compound & space group & system & theory & remark & result \\
\hline
YSc$_{3}$Sb$_{4}$ & Cmmm, orthorhombic & - & WC & - & calculated E$_{g}$ 0.00 eV \\
La2AgZn4Ge3 & C222 & Al substituting for Ge (4-fold site), 1 in 9 & optB88-vdW & doubtful: it includes the strain energy of another functional's geometry & substitution energy E$_{sub}$ -0.26 eV \\
Sc2Zr3Zn2 & R3m & - & r2SCAN & - & E$_{f}$ -0.19 eV/atom \\
Y$_{8}$C$_{3}$N & R-3m, rhombohedral & Hf atom occupying an Y lattice site ($\mathrm{Hf_{Y}}$) (next to 2 C and 1 N), 3.12% Hf & r2SCAN & - & unit-cell parameter a 7.157 Å; lattice constant c 18.09 Å; average of the 3 shortest interatomic distances from the doping site 2.208 Å; relative change in mean atomic volume -1.034 % \\
(001)-oriented Pd$_{6}$NiIn$_{5}$ surface & Immm, orthorhombic & 6.5 Å film & BEEF-vdW & doubtful: it includes the strain energy of another functional's geometry & γ$_{surf}$ 0.69 J m⁻² \\
KPbF$_{2}$Br & Cmcm, orthorhombic & - & r2SCAN & doubtful & electron band mass 0.95 m_0 \\
IrPd$_{2}$AgO$_{6}$ & R3, rhombohedral & - & optB86b-vdW & - & cell volume per atom 11.8 Å3/atom \\
(100)-oriented CaY$_{2}$O$_{2}$ surface & I4/mmm, tetragonal & 9.7 Å film & r²SCAN+D3(BJ) & - & γ$_{surf}$ 0.91 J m⁻² \\